At the rSCAN level, HfZr2PtAu2Al3 (Amm2) (-4.5% equibiaxial strain in (001)) shows a calculated band gap of 0.00 eV.
According to DFT-r2SCAN, Cu5Au5Sn2 (P2) (under 2.5 GPa) has a lattice constant a of 5.378 Å, a lattice constant b of 4.679 Å, a lattice constant c of 7.441 Å, a density of 13.70 g/cm³, a mean distance to the nearest neighbour of 2.694 Å and a shortest distance from Sn to its first shell of neighbours of 2.694 Å.